Q: What does PBEsol give for a thortveitite-type Ge₂In₂O₇(110) slab in C2/m (slab thickness = 16.0 Å)?
A: The ionization energy is 7.20 eV.

Task: estimate the HSE06@PBE result for an ultrathin sheet of HfS₄Zr in P2/m (1 monolayer).
Answer: ionization energy 6.91 eV

Q: What does PBEsol+D3 give for the (11-20) surface of GaAlO3 in R3c (9.9 Å film)?
A: The ionization energy is 7.08 eV.

Task: estimate the PBEsol result for a LiS₂Sc(112̄0) slab in P6̄m2 (slab thickness = 17.4 Å).
Answer: ionization energy 5.03 eV

Task: estimate the PBE result for the (11-20) surface of YAlO3 in R-3c (10.6 Å film).
Answer: ionization energy 6.45 eV

Task: estimate the WC result for an ultrathin sheet of BrIPb in P3m1 (thickness of 2 layers) (remark: doubtful).
Answer: ionization energy 6.60 eV

Q: What does HSE06@PBE give for the (11-20) surface of Al2PAs in P3m1 (7.8 Å film)?
A: The ionization energy is 6.09 eV.

Q: What does LDA give for the (110) surface of SnHfO4 in I41md (4.8 Å film)?
A: The ionization energy is 8.07 eV.

Q: What does PBEsol give for an AlAs₂Ga(010) slab in Pmc2₁ (slab thickness = 13.8 Å)?
A: The ionization energy is 5.12 eV.

Task: estimate the LDA result for an AsGaIn₂P₂(112̄0) slab in P3m1 (slab thickness = 4.1 Å).
Answer: ionization energy 5.50 eV

Q: What does PBE0@PBE give for the (11-20) surface of Sr2F3Cl in R3m (4.2 Å film)?
A: The ionization energy is 8.32 eV.

Task: estimate the LDA result for the (100) surface of CsCrCl3 in C2/m (12.4 Å film) (remark: not the ground state).
Answer: ionization energy 3.31 eV

Q: What does r2SCAN give for a sheet of GeSb2Te4 in R3m (2 layers) (remark: doubtful)?
A: The ionization energy is 5.19 eV.

Q: What does PBEsol give for a PbS(112̄0) slab in P6₃mc (slab thickness = 8.2 Å)?
A: The ionization energy is 4.49 eV.
Measurements on PbS (Fm-3m) find an ionisation energy of 5 eV (photoemission threshold).

Task: estimate the PBE result for a GaN₂Sc(112̄0) slab in P3m1 (slab thickness = 8.5 Å).
Answer: ionization energy 4.35 eV

Q: What does HSE06@PBE give for a wurtzite CdSe(112̄0) slab in P6₃mc (slab thickness = 4.3 Å)?
A: The ionization energy is 6.45 eV.
Experimentally, CdSe (wurtzite, P63mc) has an ionisation energy of 6.62 eV (photothreshold).